| Crystal | Space group | Case | Method | Remark | Result |
|---|---|---|---|---|---|
| hexagonal Au$_{2}$Ba | P6/mmm | Sr at infinite dilution | DFT (r2SCAN) | it replaces Ba | heat of solution at saturation 0.10 eV; change of volume -7.3 Å³ per solute atom |
| monoclinic TaSe$_{3}$ | P2$_{1}$/m | neutral selenium vacancy defect, Wyckoff 2e, x = 0.74, y = 0.25, z = 0.61, selenium-rich growth conditions | r²SCAN+rVV10 | - | unrelaxed formation energy 2.11 eV; change of net moment 0.0 μB |
| orthorhombic BaNaP$_{3}$O$_{9}$ | P2$_{1}$2$_{1}$2$_{1}$ | hydrogen in an interstitial position | hybrid DFT (HSE06) | - | transition level above valence band (+1/-1) 4.11 eV; transition level below conduction band (+1/-1) 3.34 eV |
| AlCr$_{2}$C MAX phase | P6$_{3}$/mmc | Te at infinite dilution | DFT (r2SCAN) | it replaces Al; with a chemical potential of -0.51 eV for the replaced atom | heat of solution from its element 1.52 eV |
| monoclinic CsOH·3H$_{2}$O | P2$_{1}$/c | potassium at the cesium position | r²SCAN+rVV10 with HSE06 band edges | - | transition level above valence band (+1/0) 1.90 eV; transition level below conduction band (+1/0) 4.61 eV |
| K2Fe(SO4)2·6H2O | P21/c | (010) surface, ending in O over H, from the bulk band edges | hybrid DFT (HSE06) | - | electron affinity 0.86 eV |
| tetragonal Ti$_{2}$MnO$_{4}$ | I4$_{1}$/a | (110) surface plane, terminated by a half layer of Mn over O | r²SCAN+U | - | surface energy 1.23 J/m2 |
| orthorhombic La$_{5}$Si$_{3}$N$_{9}$ | Cmce | (111) surface plane, terminated by N over N (out of SiN), Si, a half layer of N, Si (out of SiN), LaN, N, N and La, from the bulk band edges | hybrid DFT (HSE06) | - | electron affinity 1.47 eV |